Simulation summary

HSE06 run on GeSb2I2 (space group R-3m) finished: calculated Eg (direct) = 1.27 eV
HSE06 run on In2Ba3O6 (space group I4/mmm) finished: calculated Eg (direct) = 2.89 eV, crystallographic density Dx = 6.44 g/cm^3, signed distance to the hull of all other phases (positive above) = -7 meV/atom
HSE06 run on Y3LiSiSe7 (space group P63) finished: calculated Eg (direct) = 2.90 eV
HSE06 run on NaN3 (space group Cm) finished: calculated Eg (direct) = 5.13 eV
HSE06 run on InBiSe3 (space group R3m) finished: calculated Eg (direct) = 1.27 eV
HSE06 run on Zn4LiN3 (space group P3m1) finished: calculated Eg (direct) = 0.72 eV
r²SCAN run on BeMgC (space group P63/mmc) finished: calculated Eg (direct) = 1.95 eV
HSE06 run on CuRb2HCl6 (space group I4/mmm) finished: calculated Eg (direct) = 1.81 eV